First-principles data

| Crystal | System | Theory | Remark | Result |
|---|---|---|---|---|
| outward migration of oxygen at the Si/Ti-terminated (210) surface of TiSi | axes b < c < a, 1.0 O atoms/nm², from its most stable site 2.15 to 4.3 Å deep to that up to 2.15 Å deep | RPBE on rescaled rev-vdW-DF2 geometries | not checked against measurements | Ea (overall, without ZPE) 0.30 eV |
| fluorinated α-Al2O3(0001), with 15.3 F per nm² | ligand transfer F* + SnCl4 → Cl* + SnFCl3, which hands Cl to a top Al atom (originally bonded to 3 O and 3 F), 1.37 nm² cell | ωB97M-V//r2SCAN+rVV10 | r2SCAN+rVV10 missed its lab check on barriers; a lower path may exist; a surface atom is also pulled from its site; the product has a lower form | overall activation energy with desorption included, taken as the largest climb from any state to a later one 3.49 eV |